Formula  Symmetry  Case  Theory  Result
BeCdSi2As4  I-4, No. 82  -  r2SCAN+rVV10  net magnetization 0.00 μ_B/atom
TiVCo2SnBi  P-4m2, No. 115  (111)-oriented surface, no spin  DFT (r2SCAN)  surface energy σ 1.96 J m-2
Pt2ZnAl2Si  P-4m2  interstitial He  DFT (r2SCAN)  binding energy of a single interstitial He atom -1.29 eV; volume occupied by a single inserted He atom 3.0 Å3; difference in total cell magnetic moment (with minus without one interstitial He atom) 0.00 μB
Tl2Co5O10  P-1, No. 2  (001)-oriented surface  DFT (r2SCAN)  surface energy σ 0.19 J m-2